Simulation summary

At the r²SCAN level, nickel impurity at the (20-21)[1-210] symmetric tilt boundary in hexagonal close-packed ruthenium (segregation site: most open Ru, boundary area per solute atom = 0.72 nm²) (remark: this method missed its lab check) shows a segregation energy relative to a substitutional site in bulk Ru (negative = favorable segregation) of -0.23 eV.